DFT results

compound & space group & system & method & remark & result \\
\hline
Zr$_{3}$Zn$_{4}$In$_{2}$ & C2/m & - & LDA & doubtful: it includes the strain energy of another functional's geometry & formation energy per atom -0.33 eV atom⁻¹ \\
Zr$_{2}$Ir$_{3}$PtSi$_{4}$ & C222 & Ti-for-Zr substitution, 1 in 6 & r²SCAN+D3(BJ)+SOC & doubtful: it includes the strain energy of another functional's geometry & substitutional energy 1.27 eV \\
Sc$_{3}$InAl$_{4}$N$_{8}$ & Cm & Sn-for-Al substitution (site 4 of 4), 1 in 8 & PET-OMAD-S (machine-learned potential) & - & substitutional energy 3.58 eV \\
ScHfPd$_{6}$ & P6$_{3}$/mmc & La-for-Sc substitution, 1 in 4 & r²SCAN & - & substitutional energy 0.70 eV \\
Na$_{2}$BiInSe$_{4}$ & P2/m & neutral Na vacancy defect (site 2 of 2), 32-atom cell, from the pure elements & PBEsol+D3(BJ) & doubtful: it includes the strain energy of another functional's geometry & defect formation energy 3.19 eV \\
BaMg$_{2}$FeH$_{8}$ & P$\bar{3}$m1 & - & PET-OMat-S (machine-learned potential) & - & formation energy per atom -0.40 eV atom⁻¹ \\
fluorite-type AuAl$_{2}$ & - & Cd-for-Al substitution, 1 in 16 & r²SCAN & - & electronic density of states near the Fermi level (within about 0.4 eV) 0.292 states/eV per atom \\
YFeGe2 & R-3m & - & MACE-MPA-0 (machine-learned potential) & not the ground state; without LO-TO splitting & maximum zone-center phonon frequency (no LO-TO splitting) 222 cm-1 \\
SrPdAu$_{4}$ & P$\bar{6}$m2 & neutral Au vacancy defect (6-fold site), 36-atom cell & HSE06 & doubtful & electronic density of states near the Fermi level (within about 0.4 eV) 0.198 states/eV per atom \\
Ga2SSeTe & Cm, #8 & (010) surface plane, 5.8 Å film & r²SCAN+D3(BJ)-ATM+SOC & doubtful: it includes the strain energy of another functional's geometry & E$_{surf}$ 0.45 J/m^2 \\
Cu6Zn5Al & Cmmm & (010) surface, 12.6 Å film & PBEsol & - & theoretical band-gap energy 0.00 eV \\
NbPd6Cu & P4/mmm & - & r²SCAN & - & lattice parameter a 3.909 Å; lattice constant c 7.721 Å \\